r²SCAN+rVV10 run on Sc2TeS2 (space group Immm, no. 71), (010) surface plane finished: surface formation energy = 0.55 J/m^2
r²SCAN+rVV10 run on Ni3Cu4Zn (space group C2/m, no. 12) finished: mean atomic volume = 11.0 Å3/atom
the study of a defect (r²SCAN, against HSE06's band edges) run on CdZn3S4 (space group P-43m, no. 215), O_i center finished: mid-gap defect formation energy in the most favourable chemical-potential limit = 1.96 eV, ΔEf of the interstitial (EF at mid-gap, μ of the pure element) = 0.06 eV
HSE06 hybrid DFT run on BiGa2S4 (space group P4/nnc, no. 126) finished: computed Eg^dir = 3.43 eV
r2SCAN meta-GGA run on Ti6Sn2N (space group P-3m1) finished: modulus of rigidity = 43 GPa, elastic modulus (E) = 117 GPa
r²SCAN+rVV10 run on zinc-blende AlAs (space group F-43m), neutral Al vacancy finished: total magnetic moment change ΔM upon vacancy formation = 2.92 Bohr magnetons
the study of adsorption in HSE06 (starting from r²SCAN+rVV10's structures) run on MgSc2Te4 (space group Fd-3m, no. 227), (111) surface plane finished: CO adsorption energy (HSE06) = -0.69 eV
r²SCAN+rVV10 run on CdBeTe2 (space group Pna21, no. 33), (210) surface plane finished: surface formation energy = 0.42 J/m^2
r2SCAN meta-GGA run on RbLa20Ag3S32 (space group I-4, no. 82), (110) surface plane finished: surface formation energy = 0.61 J/m^2
r²SCAN+rVV10 run on LiTa3O8 (space group C2/c, no. 15) finished: compression modulus = 126 GPa
r²SCAN+U run on double perovskite Ca2ZnWO6 finished: compression modulus = 156 GPa
DFT (PBEsol) run on HfRhSi (space group Pnma, no. 62) finished: net magnetization = 0.00 Bohr magnetons per atom